First-principles data

- CuSCN [P63mc]: the study of doping limits (r2SCAN, against HSE06's band edges) n-type doping limit (E_CBM − EF) 1.96 eV
- orthorhombic Cu1 Hg2 In1 S4 [Pmn2_1], V_S^{0} defect, S-rich limit: r2SCAN+rVV10 E_form 1.63 eV